{"formula": "pristine TiN(100)", "case": "O atom (bonded to H and C, and to Ti of the surface; donating an H bond to N) of intact adsorbed iPrOH, coverage 0.86 per nm²", "xc": "r2SCAN on r2SCAN+rVV10 geometries", "initial-state Bader charge of O (no core hole) [e]": -1.24}